Calculated properties

PBE0 gives Rb₂GeBr₃Cl₂I (P1, triclinic) (ordered, space group Cm, 40% unlike pairs) a median of the optical transition energies of 9.011 eV. EV93 predicts that NbInP₂O₈ (C2/m, monoclinic) has a median of the optical transition energies of 6.317 eV. r²SCAN predicts that Y₂SiCrO₈ (I4̄, tetragonal) (P = 4 GPa) has a median of the optical transition energies of 4.997 eV. r²SCAN gives Ga2HfO5 (Cmcm) a median of the optical transition energies of 10.12 eV. r²SCAN gives SnHgAg₂S₂Se₂ (Fmm2, orthorhombic) (remark: doubtful) a median of the optical transition energies of 3.324 eV. r²SCAN gives bismuth(III) fluoride (P6₃/mmc, hexagonal) (P = 5 GPa) a median of the optical transition energies of 8.505 eV. WC gives LuSeH (P6̄m2, hexagonal) a median of the optical transition energies of 5.072 eV. GGA-PBEsol gives BiBa₂SbO₆ (Cm, monoclinic) a median of the optical transition energies of 4.842 eV. r²SCAN gives PbBF₅ (Pmn2₁, orthorhombic) (with the lattice vectors of BaBF₅) a median of the optical transition energies of 9.783 eV. GGA-PBEsol gives ordered CuBS₁.₅Se₀.₅ (Pc, monoclinic) (uniaxial [100] strain of +3%, laterally clamped) a median of the optical transition energies of 4.870 eV, a strain energy of 8.164 meV atom⁻¹ and a uniaxial tensile stress (negative in compression) of 6.098 GPa. WC gives calcium fluoride hydride (F4̄3m, cubic) a median of the optical transition energies of 8.326 eV. SCAN predicts that chalcopyrite magnesium silicon arsenide (I4̄2d, tetragonal) (-3% biaxial strain parallel to (100)) has a median of the optical transition energies of 4.604 eV, a strain energy of 13.99 meV atom⁻¹ and a mean biaxial stress (tension positive) of -3.279 GPa. HSE06+BSE gives RhAsS (Pmn21) (on the lattice of CoAsS) a median of the optical transition energies of 4.137 eV. HLE17 predicts that OsO4 (C2/c) (at 1.5 GPa) has a median of the optical transition energies of 5.042 eV. r²SCAN predicts that TiBa₂GeO₆ (P4/mmm, tetragonal) has a median of the optical transition energies of 8.162 eV. GGA-PBEsol predicts that Ca2HgO2I2 (C2/m) has a median of the optical transition energies of 5.959 eV.